At the rSCAN level, tetragonal K2CsOI in P4/mmm, no. 123 (remark: doubtful: it includes the strain energy of another functional's geometry) shows a formation enthalpy of -1.40 eV/atom.
At the DFT-HSE06 level, monoclinic In2Ga2PSbN2 in Pm, no. 6 shows a formation enthalpy of 0.03 eV/atom.